{"compound": "ordered Sn0.25Si0.25Ge0.5", "space_group": "Pm", "system": "uniaxial [010] strain of +2%, laterally clamped", "method": "HSE06", "ΔE vs. the undeformed cell [meV/atom]": 3.975, "uniaxial stress (+ tensile, − compressive) [GPa]": 2.506}